When pentanenitrile adsorbed on amorphous HfO2 with 6.7 OH per nm² (1.19 nm² cell) is calculated with r2SCAN+rVV10 (remark: one patch of a glass that a learned potential made), the Δμ<sub>z</sub> of the cell on adsorption, with z along the outward normal and positive meaning positive end outward is 0.37 e Å, the vibrational zero-point term in the adsorption energy is 0.04 eV and the entropy change on adsorption (harmonic approximation, 250 °C, 1 bar) is -184 J/(mol K).
We ran r2SCAN+rVV10 on the reaction Mo(C6H6)2 → Mo(C6H6)* + C6H6 at a full inhibitor layer of (dimethylamino)trimethylsilane (bound by SiMe3(NMe2) + H* → SiC3H9* + C2H7N; 2.7 per nm²), less one molecule per cell, on amorphous Al<sub>2</sub>O<sub>3</sub> with 7.2 OH per 100 Å² of surface (surface cell area 1.11 nm²) (remark: not checked against measurements; from a constrained structure, not a true saddle; one patch of a glass that a learned potential made; the slab has a lower form; the true top may be higher) and found that its activation energy from the adsorbed state is 1.44 eV.
We ran scalar-relativistic r2SCAN on the V–V pair (neutral atoms, isolated) (b = 0 trajectory on the lowest electronic state found, as a function of relative translational energy) (remark: not checked against measurements) and found that its internuclear separation at closest approach for E = 300 eV is 0.689 Å, its internuclear separation at closest approach for E = 1000 eV is 0.4998 Å and its internuclear separation at closest approach for E = 3000 eV is 0.3345 Å.
When the etch step (*Si)2(*SiF)GeF + F2(g) → (*Si)2GeF2 + *SiF2 (F2 breaking the Ge-Si dimer bond; Ge in place of the reacting Si atom) on Si(100)(2×1)-F, one F atop each dimer atom (1.18 nm² supercell) is calculated with r2SCAN+rVV10, the difference in zero-point vibrational energy between the product and the separated reactants is 0.07 eV.
When a surface N atom (bonded to H and Si, and to Si of the adsorbate; donating an H bond to N; level with the adsorbate-free surface's top heavy atom) beside the adsorbed product of the step N-SiH2Cl* + H → N-SiHCl* + H2 (earlier: SiH2Cl2 binds at N-H and loses Cl as HCl) on β-Si<sub>3</sub>N<sub>4</sub>(0001) slab terminated by 6.0 NH<sub>2</sub> and 6.0 NH per square nanometer of surface (surface concentration Γ = 0.67 nm⁻²) is calculated with HSE06 ΔSCF on r2SCAN+rVV10 geometries (remark: its lab check passed, but had no case like this; the product may have lower forms), the N 1s core-level binding energy (CLBE, from the surface's pre-adsorption vacuum level, aligned to one measured peak) is 401.64 eV and the ΔE<sub>B</sub>(N 1s) relative to the substrate line is 1.20 eV.
When the reaction [C2H5O]* + Ru(tmm)(CO)3 → [C2H5O]Ru(tmm)(CO)2* + CO (Ru(tmm)(CO)3 = tricarbonyl(trimethylenemethane)ruthenium) at a full inhibitor layer of ethanol (bound by EtOH → C2H5O* + ½ H2; 5.7 per nm²) on Ru(0001) (clean surface) (surface cell area 1.57 nm²) is calculated with r2SCAN+rVV10 (remark: not checked against measurements; from a constrained structure, not a true saddle), the transition-state energy referenced to the reactants at infinite separation is 3.33 eV and the activation energy from the adsorbed state is 3.80 eV.
When the gas-phase dissociative ionization e⁻ + PhCN → C7H4N (SMILES N#Cc1[c]cccc1) + H⁺ + 2 e⁻ (parent molecule: benzonitrile) is calculated with B2GP-PLYP-D3(BJ)//ωB97X-D3(BJ) (remark: this method's mean absolute error is over its lab check's limit), the thermodynamic energy threshold E<sub>thr</sub> at 0 K is 18.42 eV.
When the dissociative attachment process e + PbH<sub>2</sub> → H + PbH⁻ in the gas phase is calculated with PBE0-D3(BJ)//ωB97X-D3(BJ) (remark: not checked against measurements), the thermodynamic energy threshold E<sub>thr</sub> at 0 K is 1.19 eV.